Calculated properties

Compound, System, Method, p-projected spin magnetization within the atom's PAW sphere [electrons]
corundum (aluminum oxide), "pair made of the O self-interstitial and the O self-interstitial, charge +2, spin 1, about C1 symmetry, nucleus: O with 1 O at 1.31 Å and 1 Al at 1.79 Å, part of the defect, 3.4 Å from the atom with the most spin", HSE06, 0.453
low quartz (silica), "pair made of Cu in an interstitial position and a C-on-O substitution, charge 0, spin 1/2, about C1 symmetry, nucleus: O with 2 Si at 1.61 to 1.63 Å, 2.79 Å from the atom with the most spin", HSE06, 0.013
monoclinic hafnia, "Fe in an interstitial position, charge 0, spin 1, about C1 symmetry, nucleus: O with 1 Fe at 2.02 Å and 3 Hf at 2.11 to 2.17 Å, 2.02 Å from the atom with the most spin", HSE06, 0.025